{"formula": "amorphous form of InGaZnO₄", "case": "In atom (neighbours O at 2.10, 2.11, 2.12, 2.14, 2.15 and 2.51 Å; nearest metal Zn at 3.09 Å; 3.1 Å from the defect) at interstitial H (charge +1; as a hydroxyl; nearest metals In at 2.5 Å, In at 2.7 Å, Ga at 2.7 Å, Ga at 2.9 Å and In at 3.1 Å)", "xc": "HSE06 on r2SCAN geometries", "remark": "such values missed their lab check, which had only other elements; a learned potential made the glass", "quadrupole coupling C_Q of ¹¹⁵In [MHz]": 268, "field-gradient asymmetry η": 0.25}